First-principles data

| crystal | space group | system | theory | result |
|---|---|---|---|---|
| (110) ordered RuGe0.25Si0.75 surface | P4/mmm, no. 123 | 10.4 Å thick film | r²SCAN | avg. NN distance r_NN 2.479 Å; slab thickness between the outermost nuclei 9.014 Å; minimum atomic pair distance r_min 2.415 Å |
| ZrMnGe | - | (001) film, about 14 Å thick (on the ordered crystal's own axes), with Hf for the outermost Zr | GGA-PBEsol | avg. NN distance r_NN 2.542 Å; out-of-plane distance between the outermost atoms 10.41 Å; distance from a substituted site to the nearest host atom in the film 2.660 Å |